{"compound": "NaBaMgGaSe4", "space_group": "I-4, no. 82", "method": "DFT-r2SCAN", "calculated density [g/cc]": 4.31, "formation energy with respect to competing phases [meV atom⁻¹]": 23, "cohesive energy [eV/atom]": 3.70}